Computed values

| crystal | symmetry | system | method | remark | result |
|---|---|---|---|---|---|
| tetragonal Au2Bi2O2SSe | P4mm | at the lattice parameters of Ag2Bi2O2SSe | HISS+SOC | - | calculated energy gap 0.68 eV |
| K2Li4AsSb | Pmm2 | - | PET-MAD-S 1.6 (machine-learned potential) | doubtful | isotropic average of the lattice thermal conductivity tensor at 300 K 1.887 W m⁻¹ K⁻¹; isotopically pure lattice thermal conductivity κ_pure at 300 K, averaged over x, y and z 1.905 W m⁻¹ K⁻¹ |
| tetragonal Ti3TaRu4 | P4/mmm | - | DFT-r2SCAN | - | a-axis length 3.088 Å; c-axis length 12.36 Å; density ρ 10.27 g/cm^3; mean NN distance 2.665 Å |
| TaTiB4 | P6/mmm | - | DFT-PBEsol | - | ρλ along the c-axis 8.203 10⁻¹⁶ Ω m² |
| tetragonal Cu2SiO4 | I-42d | -0.8% biaxial strain parallel to (001) | DFT-r2SCAN | doubtful: two programs disagree under PBEsol | c-axis length 6.445 Å; strain perpendicular to the (001) plane 1.386 % |
| Ga3B4P7 | I-4m2 | at 6 GPa | DFT-r2SCAN | - | calculated smallest direct gap 0.522 eV |
| Sr2CoIrIn4 | Amm2 | - | r2SCAN+rVV10 | - | density of states N(E) averaged over approximately EF ± 0.2 eV 0.645 states/eV per atom |
| tetragonal K2SF4Cl2 | I4/m | - | mBEEF | - | calculated smallest direct gap 2.037 eV |
| tetragonal GeC | P42/mnm | at the lattice parameters of SiC | PET-OMAD-S+D3(BJ) (machine-learned potential) | - | softest optical mode frequency at q = 0 (negative if unstable) -68.13 1/cm |
| tetragonal InAl2BN4 | P-42m | +1% biaxial strain parallel to (001) | DFT-r2SCAN | - | strain perpendicular to the (001) plane -1.004 % |
| monoclinic Ba2Bi3 | C2/m | - | DFT-HSE06 | - | density of states N(E) averaged over approximately EF ± 0.4 eV 0.345 states/eV per atom |
| rhombohedral CaI2 | R-3m | - | HSE06+D3(BJ) | - | V/N 38.2 Å3/atom |
| cubic MnIr7 | Fm-3m | - | optB86b-vdW | not the ground state | calculated energy gap 0.00 eV |
| rhombohedral In2BiSe | R-3m | - | DFT-PBEsol | - | density ρ 7.931 g/cm^3; mean NN distance 2.970 Å; a-axis length 4.173 Å; c-axis length 21.56 Å; ⟨d⟩ from the Se site to its 6 NNs 2.933 Å |
| hexagonal NiCo2SiGe | P-6m2 | at a pressure of 3 GPa | PET-OMat-S (machine-learned potential) | - | V/N 12.2 Å3/atom |
| orthorhombic La2OTe2 | Ibam | - | DD-r2SCANH | - | calculated energy gap 1.17 eV |